Calculated properties

| Crystal | Space group | Method | Cell volume per atom [A^3/atom] |
|---|---|---|---|
| cubic CsGeCl3 | Pm-3m | r2SCAN+rVV10 | 28.7 |